Computed values

crystal & case & method & remark & result \\
\hline
adsorbed CO2 on Al-terminated RuAl(100) & - & rev-vdW-DF2 & this method missed its lab check on binding energies & harmonic free energy of adsorption at 10 Pa (200 °C) -0.46 eV; harmonic free energy of adsorption at 10 Pa (300 °C) -0.20 eV; harmonic free energy of adsorption at 10 Pa (400 °C) 0.05 eV \\
an antiparallel bilayer of PtS2 on GaS in AbbA CbA stacking & sites lettered from the bottom, anions in capitals, strained to a common lattice & HSE06-D3(BJ) on r2SCAN+rVV10 geometries & not checked against measurements & electrostatic potential step (vacuum above minus below) -136.8 mV \\
ZnEt2 adsorbed on fluorinated monoclinic HfO2(-111), with 18.3 F per nm² & coverage 0.76 per nm², intact & RPA@PBEsol//r2SCAN+rVV10 & not checked against measurements; the surface is metastable, as it has a lower form; a bond of the surface opens & adsorption energy (negative if bound) -0.45 eV \\
gas-phase dissociative electron attachment e⁻ + Re(NMe2) → Re + NMe2⁻ & - & CCSD(T)//ωB97X-D3(BJ) & not checked against measurements & thermochemical threshold energy at 0 K 1.61 eV \\
amorphous SiO2 with a surface OH density of 4.1 nm⁻² & band of the symmetric Si-Cl stretch of Cl bonded to Si (mixed with the motion of the slab's own bonds; skeletal bend at Si bonded to three Cl and O; one mode per cell) at the reacting site before the step O-H* + O-SiCl3* → (O)2SiCl2* + HCl (earlier: SiCl4 binds at O-H and loses Cl as HCl), 1.5 nm² supercell & r2SCAN+rVV10 & not checked against measurements; one small patch, and a learned potential made the glass; less sure, as it couples to atoms that were held & infrared intensity (per cell, field normal to the surface) 15 km/mol \\
β-Si3N4(0001) (6.0 NH2/nm², 6.0 NH/nm²) & B atom (bonded to 3 H, and to N of the surface) of intact adsorbed BH3, surface coverage 0.67 nm⁻² & HSE06 ΔSCF on r2SCAN+rVV10 geometries & its lab check passed, but had no case like this & core-level B 1s binding energy (from the vacuum level of the adsorbate-free surface, calibrated to one measured line) 191.82 eV \\
amorphous InGaZnO4 with a low mass density of 5.53 g cm⁻³ & O atom (bonded to 2 In, 1 Ga and 1 Zn; 2.96 Å from the defect) at interstitial H (charge -1; as H on metal; nearest metals In at 1.9 Å, In at 2.3 Å, Ga at 3.2 Å, In at 3.2 Å and In at 3.3 Å) & DFT (r2SCAN) & not checked against measurements; a learned potential made the glass; usually not the lowest form at this charge; without the cell's charged background, about 0.2 eV higher per unit of positive charge; with the core hole its sign may differ & initial-state O 1s binding-energy shift (relative to its element's mean in the defect-free film) -0.60 eV; initial-state O 1s binding-energy shift (relative to the same atom without the defect) -0.19 eV \\
an adatom of Te on free-standing monolayer 2H-WTe2 & - & r2SCAN+rVV10 & - & most stable charge with Fermi level in mid gap 0.00 e \\
planar-constrained hexagonal h-Ga0.75Sc0.25N with 16.7% of the cations replaced by La & 0 GPa, Ga28Sc12La8N48 quasirandom supercell, single configuration & DFT (LDA) & not checked against measurements & lattice constant a 3.535 Å; lattice constant c 4.718 Å \\
bare W(110) & reaction HfCp(OMe)3 → C8H13HfO3* + H* (by C-H scission; HfCp(OMe)3 = (cyclopentadienyl)trimethoxohafnium) at a full inhibitor layer of acetylacetone (enol) (bound by Hacac → C5H7O2* + ½ H2; 2.7 per nm²), 1.48 nm² cell, gas at 10 Pa & transition-state theory on rev-vdW-DF2//r2SCAN+rVV10 & not checked against measurements; with estimated vibrations & Arrhenius activation energy of the reaction from the adsorbed state (250 °C) 1.20 eV; log10 of the rate constant of the reaction from the adsorbed state in s⁻¹ (250 °C) -4.5; log10 of the reverse rate constant in s⁻¹ (250 °C) 7.7; log10 of the reaction probability per collision (250 °C) -18.7 \\
gaseous Ta(OMe)4 & name: tetramethoxotantalum & B2GP-PLYP-D3(BJ)//ωB97X-D3(BJ) & not checked against measurements & vertical ionization energy 6.31 eV; adiabatic ionization energy 4.31 eV; vertical electron affinity 0.32 eV; adiabatic electron affinity 0.67 eV; anion vertical detachment energy 1.06 eV \\
Al(CH3)3 adsorbed on the bare AlN(10-10) surface & not dissociated, surface concentration 1.08E14 cm-2 & RPA@PBEsol//r2SCAN+rVV10 & not checked against measurements; counts from the monomer, though the vapour can be largely dimers; at best metastable, as a reacted form is lower in r2SCAN+rVV10 & adsorption energy (negative if bound) -2.65 eV \\
the aqueous cleavage of the Si-C bond of Si(OH)3-CH3 (a cluster model of a low-k organosilicate) by F⁻ & 3 further explicit waters, etchant at 1 mol/L, associative path & LC-ωPBE-D3(BJ)/SMD//B3LYP-D4 & this method missed its lab check; the change with temperature is unreliable & log10 of the Eyring rate per bond in s⁻¹ (80 °C, 1 mol/L of etchant) -14.4 \\
BHCl2* → BCl2* + H* on Ni(111) & - & RPBE//rev-vdW-DF2 & - & activation barrier from the adsorbed reactant 0.20 eV; energy of the transition state relative to the gas-phase reactant -0.24 eV \\
a-In-Ga-Zn-O (In:Ga:Zn = 5:1:3) containing an H_i defect & net charge +1, hydroxide with Ga–O = 1.88 Å, Zn–O = 2.01 Å, In–O = 2.49 Å, shortest noncovalent H···O distance 1.49 Å & DFT (r2SCAN) & a learned potential made the glass; this method's wavenumbers just missed their lab check & harmonic O-H stretch wavenumber 2371 cm-1; O-H bond length 1.035 Å; Bader charge of H 0.63 e \\
Rh(C2H4)2(acac) adsorbed on Rh(211) & acac: acetylacetonate & detailed balance with unit sticking on r2SCAN+rVV10//rev-vdW-DF2 & the same calculation in rev-vdW-DF2 missed its lab check on binding energies; the slab's lower magnetic state isn't used & log10 of the desorption rate constant in s⁻¹ (200 °C) -16.5; log10 of the desorption rate constant in s⁻¹ (300 °C) -10.2; log10 of the desorption rate constant in s⁻¹ (400 °C) -5.9 \\